compound, space group, case, method, result
Nb6Zn7, R-3m, "neutral Zn vacancy, site 3a at 0 0 0, Zn-rich", r2SCAN meta-GGA, formation energy 2.33 eV
AgAsO6Se(10-10), "P312, No. 149", "top layer AgO2, then As and, on the other side, top layer Se, then 2 O", r2SCAN meta-GGA, mean surface energy 0.77 J/m²; mean tensile surface stress averaged over directions 0.8 N/m